According to GGA-PBE, TiGeAs2O (space group P2_1) (remark: doubtful: the cell and its end members may not have kept one structure) has a mixing energy relative to Ge2As2O and Ti2As2O in the Cmc21 structure of 94.31 meV atom⁻¹.

At the GGA-PBE level, Ti3GeAs4O2 (space group P1) (remark: doubtful: the cell and its end members may not have kept one structure) shows a mixing energy relative to Ge2As2O and Ti2As2O in the Cmc21 structure of 91.32 meV atom⁻¹.